r2SCAN predicts that the (112) surface of VP [I41md] has a surface energy per unit area of 2.15 J m⁻².
r2SCAN gives the (010) surface of LiBO2 [Cc] a surface energy per unit area of 0.83 J m⁻².
r2SCAN predicts that the (011) face of BNTa3 [Cmcm] has a surface energy per unit area of 3.01 J m⁻².
r2SCAN+rVV10 gives the (10-12) face of FrHgSb [P6_3/mmc] a surface energy per unit area of 0.44 J m⁻².
r2SCAN+rVV10 gives the (01-18) surface of ScZr2NbFe8 [R3m] a surface energy per unit area of 2.77 J m⁻².
r2SCAN+rVV10 gives the (311) face of MgSc2Se4 spinel a surface energy per unit area of 0.80 J m⁻².
r2SCAN gives the (001) face of CaIrO3 [Pnma] a surface energy per unit area of 1.50 J m⁻².
r2SCAN predicts that the (010) face of BNiTa [Cmcm] (spin polarisation off) has a surface energy per unit area of 3.04 J m⁻².
r2SCAN predicts that the (100) face of CoFeMnSi [F-43m] has a surface energy per unit area of 2.30 J m⁻².
r2SCAN predicts that the (012) face of Fe3P2W [Pmn2_1] has a surface energy per unit area of 2.12 J m⁻².
r2SCAN predicts that the (103) face of Cr5CuS8 [I-4m2] has a surface energy per unit area of 0.75 J m⁻².
r2SCAN predicts that the (311) surface of Mo3Mn [Fm-3m] has a surface energy per unit area of 2.74 J m⁻².
r2SCAN predicts that the (331) face of gamma-BrCu (remark: may be polar) has a surface energy per unit area of 0.14 J m⁻².
LDA predicts that the (112) face of Cu2RuTi2 [I4/mmm] has a surface energy per unit area of 2.39 J m⁻².
r2SCAN+U+rVV10 gives the (011) face of Cl6FeW [Pmma] a surface energy per unit area of 0.11 J m⁻².
r2SCAN gives the (11-20) surface of D019 Fe3Ge [P63/mmc] a surface energy per unit area of 1.81 J m⁻².
r2SCAN gives the (012) face of B2BeO4 [Pc] a surface energy per unit area of 1.38 J m⁻².
r2SCAN gives the (010) face of CdIn2Pt [Cmcm] a surface energy per unit area of 0.64 J m⁻².
r2SCAN gives the (20-21) face of FeW [P6_3/mmc] a surface energy per unit area of 2.96 J m⁻².
r2SCAN+rVV10 gives the (211) face of CO2 [Pa-3] a surface energy per unit area of 0.15 J m⁻².
r2SCAN+U predicts that the (001) face of CuF8Mn3 [C2/m] has a surface energy per unit area of 0.40 J m⁻².
r2SCAN predicts that the (23-1) face of GeO4Tc [P2_1/c] has a surface energy per unit area of 1.67 J m⁻².
r2SCAN+D4 predicts that the (114) face of AsAu3Se4 [I-42m] (remark: perhaps lowered by a distortion) has a surface energy per unit area of 0.14 J m⁻².
r2SCAN gives the (0001) surface of Mn3Si [P63/mmc] a surface energy per unit area of 1.59 J m⁻².
r2SCAN gives the (100) surface of Mn14CoGe [Pm-3m] a surface energy per unit area of 1.48 J m⁻².
r2SCAN+rVV10 predicts that the (010) face of CdHg2S2Se [Cmc2_1] (remark: perhaps lowered by a distortion) has a surface energy per unit area of 0.35 J m⁻².
r2SCAN+U gives the (100) face of IrNiO6Sb [P4_2nm] a surface energy per unit area of 1.62 J m⁻².
r2SCAN gives the (110) surface of ScTiCo6 [Fm-3m] a surface energy per unit area of 2.24 J m⁻².
r2SCAN gives the (01-1) surface of Bi5Mn7O18 [P-1] a surface energy per unit area of 0.43 J m⁻².
r2SCAN gives the (100) face of N8NiTi7 [Fm-3m] a surface energy per unit area of 1.32 J m⁻².
r2SCAN predicts that the (001) face of F4KNd [Pnma] has a surface energy per unit area of 0.44 J m⁻².
r2SCAN predicts that the (001) face of Cu3Ir18Ta19 [P4/nmm] has a surface energy per unit area of 1.85 J m⁻².